First-principles data

Formula; Symmetry; System; Method; Remark; Theoretical band gap [eV]; expt.
Al2W3Ni; C2; at 8 GPa; HSE06; -; 0.00; -
In8Al2AsPSb8; C222; -; HSE06; -; 0.54; -
Pt3CrTe8; C2/m, #12; -; BEEF-vdW; -; 0.00; -
Al2NiFe; P4/mmm, #123; -; HSE12s; -; 0.00; -
ordered Ba0.5Sr0.5ZrO3; R3m, #160; at 10 GPa; MS0; doubtful: the cell's symmetry or starting geometry may have kept it from a lower structure; 3.95; -
ordered Nb3Mo0.25W0.75; I4/mmm, #139; +1% biaxial strain in the (001) plane; r2SCAN; -; 0.00; -
Zn5CdGeO8; Immm; -; HSE06; -; 2.35; -
CrCs4GeBr12; R-3m, #166; -; HSE06; -; 0.00; -
Al4Cu2AsPSe4; C222, #21; -; HSE06; -; 1.95; -
Pb2Ir2Mg; Pmmn, #59; on the lattice of MgIr2Sn2; MS1; -; 0.00; -
tantalum heminitride; P-31m, #162; -1.2% uniaxial strain along [1-100]; HSE12; -; 0.00; unstrained Ta2N (hexagonal, P63/mmc): band gap 0 eV (metallic, no gap)
AsFI2; Cm, #8; -; DD-RSH-CAM; -; 2.84; -
IrAl8; I4/mmm; -2.25% biaxial strain in the (110) plane; rev-vdW-DF2; -; 0.00; -
Sr2PtNiO6; R-3; -1.5% biaxial strain in the (11-20) plane, other dimensions held; HSE06; -; 0.64; -
PdEr2BaO5; Immm, #71; -; r2SCAN; -; 0.00; -
SnCo4U; F-43m, #216; +1% uniaxial strain along [111]; PBEsol; -; 0.00; -